{"formula": "near-interfacial V_O defect with one H atom added, a-Al2O3 on a-InGaZnO4", "case": "d_int = 2.4 Å (in a-InGaZnO4, from interface #1)", "xc": "HISS", "remark": "one site in one model; one charge is only metastable; the passivant doesn't stay bonded at the defect; a nearby site is lower; a lower state of another sort isn't counted; includes a wider rearrangement of the stack; its depth differs with its charge; the same calculation in HSE06 missed its lab check", "(+3/+2) charge transition level above the VBM of amorphous InGaZnO4 [eV]": 5.50}
{"formula": "N-for-O substitution near the interface of a-SiO2 capping a-InGaZnO4 (model 2)", "case": "d_int = 1.5 Å (in a-InGaZnO4, from interface #1)", "xc": "TASK", "remark": "one site in one model; the glass itself may hold the carrier; an unsure charge correction; the same calculation in HSE06 missed its lab check", "(+3/+1) charge transition level above the VBM of amorphous InGaZnO4 [eV]": 0.38}
{"formula": "interstitial-type H defect near the boundary of non-crystalline HfO2 on non-crystalline InGaZnO4", "case": "1.9 Å from interface 1 in a-InGaZnO4, bonded to 1 O for q = +1 and to 1 O for q = -1", "xc": "TASK", "remark": "one site in one model; one charge is only metastable; the glass itself may hold the carrier; the H stays a proton, with its electrons on the stack's own atoms; its depth differs with its charge; the same calculation in HSE06 missed its lab check", "(+1/-1) charge transition level above the VBM of amorphous InGaZnO4 [eV]": 2.74}